bare Co(0001) slab, surface Co atom (bonded to H and 9 Co, and to C of the adsorbate; 0.1 Å above the adsorbate-free surface's top heavy atom) beside intact adsorbed AlEt3, coverage 1.19 per nm² by PBEsol ΔSCF on r²SCAN+rVV10 geometries (remark: its lab check passed, but had no case like this; partly dissociated, with a bond stretched by over 18%; its calibration, in a metal, may not carry over; at best metastable, as a reacted form is lower; about the mean of a spin-split line) -> core-level Co 2p3/2 binding energy (from the Fermi level, calibrated to one measured line) 778.19 eV